Calculated properties

crystal	symmetry	functional	result
Cu2InAlTe4	I-4	DFT-HSE06	computed band gap 1.55 eV
Nb3Cu2	I4/mmm	DFT-r2SCAN	phonon-limited resistivity at 300 K along the best direction 18.66 μΩ cm
BeAl2SiN4	Pc	DFT-HSE06	volume 9.3 Å³/atom
Dy3CS2	Immm	linear response in r²SCAN	electron-phonon coupling λ in r2SCAN, with any correction for spin-orbit coupling 0.40